We ran PBEsol on La-doped wurtzite AlN with La on 25% of cation sites, filling adjacent (0001) planes one after another (fully relaxed Al<sub>36</sub>La<sub>12</sub>N<sub>48</sub> supercell) (remark: the cell is held, and may deform if free) and found that its static k value perpendicular to the c-axis at fixed strain is 15.07 and its c-axis static dielectric constant, strain-clamped is 14.94.
When tetragonal Hf<sub>0.5</sub>Zr<sub>0.5</sub>O<sub>2</sub> (P42/nmc) (lattice-matched to the polar phase's (101) plane under -3% biaxial strain, own minimum-energy orientation, cation disorder from a single Hf<sub>16</sub>Zr<sub>16</sub>O<sub>64</sub> SQS) is calculated with PBEsol (remark: not checked against measurements), the theoretical energy band gap is 4.21 eV.
When Mo(100) slab, initially bare, with F surface coverage of 2.5 atoms per square nanometre (0.79 nm² surface cell) is calculated with r2SCAN+rVV10 (remark: a rebuilt layer, which a real surface needn't reach; from a provisional projection; r2SCAN+rVV10's magnetism here may be an artefact), the pre-modification mean ICOHP of the Mo-Mo back bonds that survive, at surface Mo that becomes bonded to 1 added F is -2.21 eV and the average back-bond ICOHP to Mo after surface modification (unbroken bonds, surface Mo with 1 added F) is -1.95 eV.
We ran RPBE//rev-vdW-DF2 on the reaction Si2H6* + Cl* → SiH3SiH2* + HCl* on Sc/Si-terminated ScSi(010) (axes c < a < b) (remark: the program warned about an electronic state; a reactant or product has no intact minimum) and found that its E<sub>act</sub> vs. separately adsorbed reactants is 2.76 eV.